- Ni3Zn in C2/m: r2SCAN unscreened Drude plasma energy 5.80 eV, lowest bare plasma energy over all polarisations 5.55 eV, lowest plasmon energy 11.18 eV, −ε$_1$/ε$_2$ at 633 nm 0.59, solar-weighted absorptance of an optically thick sample 31 %, VLT (10 nm film) 25 %